Formula	Space group	System	Method	Seebeck coefficient S at T = 600 K and doping concentration 1e+18 cm⁻³ [μV K⁻¹]	Seebeck coefficient S at T = 600 K and doping concentration 1e+19 cm⁻³ [μV K⁻¹]	Seebeck coefficient S at T = 600 K and doping concentration 1e+20 cm⁻³ [μV K⁻¹]	Seebeck coefficient S at T = 600 K and doping concentration 1e+21 cm⁻³ [μV K⁻¹]
tetragonal TaRhSr₂O₆	I4/m	electron carriers	r²SCAN + spin-orbit coupling	-636	-438	-245	-100